First-principles data

formula, space group, system, theory, result
Ti2O3, Cc, -, r2SCAN+U, maximum altermagnetic splitting ΔE_max 0.08 eV; avg. altermagnetic splitting ΔE_avg 0.018 eV; altermagnetic (AM) stabilisation energy ΔE = min(E_non-AM) − min(E_AM) 5.0 meV per magnetic atom
TiTaB2N, P3m1, (01-11) face, DFT-PBEsol, specific surface energy 3.18 J/m^2
KSrBe2(BO3)2F, P63/m, -, DFT-r2SCAN, net magnetic moment μ 0.00 μB per atom
ordered ScSn0.5Ge0.5, C2/m, -, DFT-r2SCAN, E_form -0.74 eV per atom
RuO(PO4), C2/c, -, DFT-r2SCAN, net magnetic moment μ 0.00 μB per atom
Ba2Sm2MnFe3O11, P1, -, DFT-r2SCAN, current spin polarization P (maximized over direction) 0.00 %; maximum altermagnetic splitting ΔE_max 0.00 eV; avg. altermagnetic splitting ΔE_avg 0.000 eV; altermagnetic (AM) stabilisation energy ΔE = min(E_non-AM) − min(E_AM) -9.9 meV per magnetic atom
BaY2WTe6, Cm, -, DFT-r2SCAN, net magnetic moment μ 0.00 μB per atom
BaAl2Ge, Pm, -, DFT-r2SCAN, E_form -0.41 eV per atom